Simulation summary

crystal  symmetry  functional  result
monoclinic Pd₃Se₄  C2/m  r2SCAN meta-GGA  C44 31.8 GPa; C55 29.0 GPa; C66 15.1 GPa; C15 -6.2 GPa; C25 3.6 GPa; C35 7.0 GPa
cubic TiPdPtGa  F-43m  r2SCAN meta-GGA  L* value 74; color coordinate a* 0.00; CIELAB b* (+ yellow, − blue) 11; CIELAB chroma C* 11